Calculated properties

formula; case; theory; remark; shortest Sn–In bond length, q = 0 [Å]; tin displacement from the lattice site in the 0 charge state [Å]
gamma-InSe; substitutional Sn impurity at the Se site, Wyckoff 3a site, 3-fold coordinated by In, mean neighbour distance 2.65 Å; r²SCAN+rVV10; this charge state isn't settled; 2.74; 0.24